First-principles data

* the reaction HCOOH* → HCOO* + H* on Ir(211) precovered with 1.6 hfac per nm², 1.82 nm² cell, hfac: hexafluoroacetylacetonate: RPBE//rev-vdW-DF2 (remark: any barrier to entering the layer is left out) energy of the transition state relative to the gas-phase reactant -0.32 eV
* reaction HI* → H* + I* on Ru(0001) precovered with 1.9 (EtCp) per nm², 1.59 nm² cell: optB88-vdW//rev-vdW-DF2 (remark: the same calculation in rev-vdW-DF2 missed its lab check on clean surfaces' barriers; any barrier to entering the layer is left out) energy of the transition state relative to the gas-phase reactant -0.52 eV